First-principles data

formula & symmetry & method & result \\
\hline
Np1 O6 Rh1 Sr1 & P-31c & r²SCAN & energy offset between the first and second valence bands 0.00 eV \\
Br4 Na1 Ti1 & P2/m & r²SCAN+U+rVV10 & formation enthalpy -1.5 eV/atom \\